Calculated properties

Task: estimate the PBEsol result for the (110) surface plane of monoclinic Bi2Ti2O7 (bismuth pyrotitanate) (C2/m) (t_film = 11.2 Å).
Answer: surface energy γ 0.52 J/m2

Task: estimate the HSE06 result for orthorhombic BeCd3Te2Se2 (Cmm2).
Answer: calculated bandgap 1.77 eV

Q: What does HSE06 give for the (110) surface of K2OsBr6 (C2/m) (11.7 Å film)?
A: The average nearest-neighbor distance ⟨dNN⟩ is 2.683 Å, the vertical distance between the film's topmost and bottommost nuclei is 9.049 Å and the shortest nearest-neighbor distance is 2.454 Å.

Task: estimate the HISS result for the (110) surface plane of orthorhombic PdPt3Ge2 (Pmc2_1) (t_film = 9.9 Å).
Answer: near-Fermi-level density of states (DOS, window half-width ≈ 0.2 eV) 0.254 states/eV per atom